First-principles data

DFT (r2SCAN) predicts that orthorhombic Sc-Rh-Cu-Al compound Sc2RhCuAl4 (space group Amm2, no. 38) has an absorption cross section per unit volume of a small sphere in water from 400 to 700 nm of 17 μm²/μm³ and an absorption cross section per unit volume of a small sphere in water from 700 to 1350 nm of 5.0 μm²/μm³.
DFT (r2SCAN) gives rhombohedral Ta-Nb-Ni compound Ta5Nb2Ni6 (space group R-3m, no. 166) a theoretical band gap including spin-orbit coupling of 0.00 eV.
r2SCAN shifted to the HSE06 gap gives SrGaAtO6 (space group P-31c) a direct optical absorption onset E_onset at 1 μm⁻¹ of 3.22 eV, a theoretical onset energy in excess of the band gap E_g of 0.30 eV, a direct optical absorption onset E_onset at 10 μm⁻¹ of 3.62 eV, an α at 589 nm (direct transitions only) of 0.00 per μm and an ideal solar cell efficiency for a 0.5 μm thick absorber with direct absorption only of 2.8 %.
r2SCAN+rVV10 shifted to the HSE06 gap predicts that triclinic C24H16FeN10Se2 (space group P-1, no. 2) has an index of refraction at 589 nm along a principal axis tilted 31° from b of 1.86, a refractive index at 589 nm in a direction 47° from the a axis of 2.22 and a refractive index at 589 nm at 51° to the c axis of 2.32.
r2SCAN+rVV10 gives monoclinic C5H4N2O4Zn (space group P21/c, no. 14) a formation energy from the elements of -0.6 eV/atom.
r2SCAN+rVV10 gives orthorhombic La3N2Cl3 (space group Cmcm, no. 63) a chlorine 3p occupation number per atom of 5.4 and a barycentre of the filled part of the Cl 3p band referenced to the valence band edge E_v of -4.10 eV.
DFT (r2SCAN) predicts that Ca3AgSi3 (space group C2/m) has a real relative permittivity (n² − k²) at 633 nm of 11 and an imaginary permittivity ε″ at 633 nm of 13.
DFT (r2SCAN) predicts that orthorhombic yttrium scandium zirconium nitride (YScZr2N4) (space group Imma, no. 74) has a lightness in the CIE L*a*b* color space of 76, a colour parameter a* of 25, a CIE 1976 b* coordinate of 69 and a chroma C* of 73.